bare RuAl (110) substrate, Ru atom (in C10H9Ru; bonded to 8 C, and to 2 Al and 2 Ru of the surface) of reacted RuCp2 (split into C10H9Ru (on Al and Ru) and H (on Ru)), coverage 1.00 per nm² by RPBE ΔSCF on r2SCAN+rVV10 geometries (remark: its lab check passed, but had no case like this; other products may be lower; less sure for a transition metal in a compound) → Ru 3d5/2 core-level shift with respect to the substrate line 1.34 eV